Calculated properties

trigonal ordered Ga0.5Al0.5As [P3m1], under biaxial strain of +1.5% in the (0001) plane
functional: r²SCAN
volume: 23.4 Å³ per atom

tetragonal ordered Rb3Au2Br0.5Cl0.5 [I4/mmm]
functional: vdW-DF-C09
volume: 31.4 Å³ per atom

monoclinic BaPbC4N4S4 [C2]
functional: PBEsol
volume: 19.7 Å³ per atom

tetragonal ZnNiP [P4/nmm]
functional: r²SCAN
volume: 13.0 Å³ per atom